Within GGA-PBEsol, the band of the O-H stretch of weakly hydrogen-bonded OH bonded to Si (one mode per cell) at the reacting site before the step O-SiH2I* + H2O → O-SiH2(OH)* + HI (earlier: SiH2I2 binds at O-H and loses I as HI) on hydroxylated (101) face of α-cristobalite SiO2 with 4.9 OH nm⁻² present as single silanols (simulation cell of 1.6 nm²) is found to have an average length of the bonds undergoing the stretching vibration of 0.982 angstrom.